Calculated properties

Substitutional Sb on the Si site (SbSi) in Si3GeO8 (space group R-3, #148) (on 1 of 6 sublattice sites) was studied in DFT (PBEsol) (remark: doubtful: the moment doesn't fit the electron count, so bands are partly filled on this k-mesh), where its total spin moment ms of the cell equals 0.782 μ_B and its maximum spin magnetic moment on a single atom equals 0.246 μ_B.
Within DFT (PBE), a neutral H interstitial in tetragonal YOCl (space group P4/nmm) (24-atom cell) (remark: doubtful) is found to have a total spin moment ms of the cell of 0.000 μ_B and a maximum spin magnetic moment on a single atom of 0.000 μ_B.
Substitutional S on the Br site (SBr) in cesium tetrabromopalladate(II) (space group P4/mmm, #123) (on 1 of 16 sublattice sites) was studied in DFT (PBEsol), where its total spin moment ms of the cell equals 1 μ_B and its maximum spin magnetic moment on a single atom equals 0.430 μ_B.
Sr substituting for K in K2CaC2O6 (space group R-3m) (25% Sr) was studied in revPBE+D3(BJ), where its total spin moment ms of the cell equals 1 μ_B and its maximum spin magnetic moment on a single atom equals 0.105 μ_B.
Substitutional P on the Se site (PSe) in antimony selenoiodide (space group Pnma, #62) (on 1 of 8 sublattice sites) was studied in DFT-LDA (remark: doubtful), where its total spin moment ms of the cell equals 0.001 μ_B and its maximum spin magnetic moment on a single atom equals 0.000 μ_B.
Within PBE+D3, substitutional P on the S site (PS) in antimony sulfobromide (space group Pnma, #62) (on 1 of 8 sublattice sites) (remark: doubtful: the moment doesn't fit the electron count, so bands are partly filled on this k-mesh) is found to have a total spin moment ms of the cell of 0.845 μ_B and a maximum spin magnetic moment on a single atom of 0.283 μ_B.
Within DFT (PBEsol), substitutional Cd on the B site (CdB) in zircon-type BTaO4 (on 1 of 6 sublattice sites) is found to have a total spin moment ms of the cell of 0.993 μ_B and a maximum spin magnetic moment on a single atom of 0.147 μ_B.
A neutral Nb vacancy in YNbO4 (space group P21) (24-atom cell) was studied in revPBE, where its total spin moment ms of the cell equals 3 μ_B and its maximum spin magnetic moment on a single atom equals 0.641 μ_B.
Within DFT (PBEsol), substitutional Sb on the Ge site (SbGe) in Zn2Mg2SiGeS8 (space group C2/m, #12) (on 1 of 4 sublattice sites) (remark: doubtful: the moment doesn't fit the electron count, so bands are partly filled on this k-mesh) is found to have a total spin moment ms of the cell of 0.554 μ_B and a maximum spin magnetic moment on a single atom of 0.068 μ_B.
Pb substituting for In (site 1 of 2) in AgCuIn2Te4 (space group I-4) (1 in 8) was studied in HSE06 hybrid DFT (remark: doubtful), where its total spin moment ms of the cell equals 1 μ_B.
Substitutional S on the Br site (SBr) in Sr2BN2Br (space group R-3m, #166) (on 1 of 4 sublattice sites) was studied in DFT (PBEsol), where its total spin moment ms of the cell equals 0.999 μ_B and its maximum spin magnetic moment on a single atom equals 0.168 μ_B.
A neutral Cu interstitial (Cu(i)) in cesium hexafluorosilicate (space group Fm-3m, #225) (36-atom simulation cell) was studied in rSCAN, where its total spin moment ms of the cell equals 1 μ_B and its maximum spin magnetic moment on a single atom equals 0.336 μ_B.
Within DFT (PBE), substitutional Hf on the Sc site (HfSc) (site 1 of 2) in AlInSc2O6 (space group R3, #146) (on 1 of 8 sublattice sites) (remark: doubtful) is found to have a total spin moment ms of the cell of 0.481 μ_B and a maximum spin magnetic moment on a single atom of 0.113 μ_B.
Sb substituting for Te (next to 4 Cd) in MgCdZnTe3 (space group P3m1) (1 in 18) was studied in DFT (PBEsol) (remark: doubtful: the moment doesn't fit the electron count, so bands are partly filled on this k-mesh), where its total spin moment ms of the cell equals 0.556 μ_B and its maximum spin magnetic moment on a single atom equals 0.086 μ_B.
Within DFT (PBEsol), substitutional Cu on the Zn site (CuZn) (site 4 of 5) in Zn5MgO6 (space group P3m1, #156) (on 1 of 15 sublattice sites) is found to have a total spin moment ms of the cell of 0.999 μ_B and a maximum spin magnetic moment on a single atom of 0.556 μ_B.
A neutral N vacancy (VN) (next to 3 Si) in GeSi5N8 (space group I-4, #82) (28-atom simulation cell) was studied in DFT (PBE), where its total spin moment ms of the cell equals 1 μ_B and its maximum spin magnetic moment on a single atom equals 0.180 μ_B.
Zn substituting for B in BN (space group F-43m) (12.5% Zn) was studied in PBE+D3 (remark: doubtful), where its total spin moment ms of the cell equals 0.488 μ_B and its maximum spin magnetic moment on a single atom equals 0.087 μ_B.
Within DFT (PBE), substitutional Bi on the Te site (BiTe) in wurtzite magnesium telluride (doped at 1 in 18, biaxially strained by -0.5% in the (0001) plane) is found to have a total spin moment ms of the cell of 0.998 μ_B and a maximum spin magnetic moment on a single atom of 0.283 μ_B.
Substitutional In on the Zr site (InZr) in reidite (zirconium silicate) (space group I41/a, #88) (25% In-doped) was studied in r2SCAN meta-GGA, where its total spin moment ms of the cell equals 1 μ_B and its maximum spin magnetic moment on a single atom equals 0.085 μ_B.
Substitutional Ti on the Sb site (TiSb) (site 3 of 3) in BiSb3SeTe5 (space group Cm, #8) (on 1 of 9 sublattice sites) was studied in r2SCAN+D3(BJ), where its total spin moment ms of the cell equals 0.999 μ_B and its maximum spin magnetic moment on a single atom equals 0.944 μ_B.
Within DFT (PBE), a neutral Si vacancy (VSi) (site 2 of 2) in ZrHfSi2O8 (space group I-4m2, #119) (36-atom simulation cell) is found to have a total spin moment ms of the cell of 4 μ_B.
Substitutional Zn on the In site (ZnIn) (site 1 of 2) in Al2GaIn2P5 (space group R3m, #160) (on 1 of 8 sublattice sites) was studied in PBE+D3(BJ) (remark: doubtful: a missing or small moment may come from starting with too little spin, or none), where its total spin moment ms of the cell equals 0.000 μ_B and its maximum spin magnetic moment on a single atom equals 0.000 μ_B.
Within HSEsol, substitutional Ge on the B site (GeB) in a sheet of boron antimonide (on 1 of 16 sublattice sites) is found to have a total spin moment ms of the cell of 1 μ_B and a maximum spin magnetic moment on a single atom of 0.128 μ_B.
Within r2SCAN+D3(BJ)-ATM, substitutional As on the O site (AsO) (7-fold site) in TaRbCs2O8 (space group I-42m, #121) (on 1 of 16 sublattice sites) is found to have a total spin moment ms of the cell of 1 μ_B and a maximum spin magnetic moment on a single atom of 0.133 μ_B.
Within WC, a neutral O vacancy (VO) (site 3 of 5) in NbTaK2O6 (space group Amm2, #38) (30-atom simulation cell) (remark: doubtful) is found to have a total spin moment ms of the cell of 0.001 μ_B.
A neutral Sc vacancy (site 4 of 4) in Sc7InN8 (space group C2/m) (32-atom cell) was studied in vdW-DF-cx (remark: doubtful), where its total spin moment ms of the cell equals 0.008 μ_B and its maximum spin magnetic moment on a single atom equals 0.002 μ_B.
Substitutional S on the Cl site (S(Cl)) in a sheet of V2Cl3Br3 (16.7% S-doped) was studied in SCAN, where its total spin moment ms of the cell equals 7 μ_B and its maximum spin magnetic moment on a single atom equals 1.889 μ_B.
Within DFT-LDA, neutral interstitial Se (Se(i)) in 2H-molybdenum diselenide (24-atom simulation cell) (remark: doubtful) is found to have a total spin moment ms of the cell of 0.193 μ_B and a maximum spin magnetic moment on a single atom of 0.095 μ_B.
Substitutional C on the N site (CN) in tetragonal LiH2N (25% C-doped) was studied in r2SCAN meta-GGA, where its total spin moment ms of the cell equals 1 μ_B and its maximum spin magnetic moment on a single atom equals 0.418 μ_B.
Si substituting for Ga in zinc-blende GaP (space group F-43m) (25% Si) was studied in AM05 (remark: doubtful), where its total spin moment ms of the cell equals 0.140 μ_B and its maximum spin magnetic moment on a single atom equals 0.035 μ_B.
Within revPBE, N substituting for O (next to 2 Ga and 2 In) in InGaO3 (space group R32) (8.33% N) is found to have a total spin moment ms of the cell of 1 μ_B and a maximum spin magnetic moment on a single atom of 0.702 μ_B.
Within HSE06 hybrid DFT, substitutional In on the Ge site (InGe) (site 6 of 8) in Ge2Si (space group P3m1, #156) (12.5% In-doped) (remark: doubtful) is found to have a total spin moment ms of the cell of 0.000 μ_B and a maximum spin magnetic moment on a single atom of 0.000 μ_B.